First-principles data

## Al<sub>5</sub>Co<sub>4</sub>Fe (No. 123), (110) facet, 8.0 Å thick film
LDA results
net magnetization: 0.2 Bohr magnetons per atom

## elpasolite CuNaK<sub>2</sub>F<sub>6</sub>
PBEsol results
remark: not the ground state; doubtful: a reported test of magnetic order or of stability may not show what is said of it
net magnetization: 0.2 Bohr magnetons per atom

## FeNi, (110) film, around 9 Å thick, {100} surface in the parent cubic setting
PBEsol results
net magnetization: 1.7 Bohr magnetons per atom

## BaCoO3 (Cmcm), (010) surface, 9.6 Å film
PBEsol results
remark: doubtful: the cells may be in different spin or electronic states, so their differences needn't come from the stated change
net magnetization: 0.2 Bohr magnetons per atom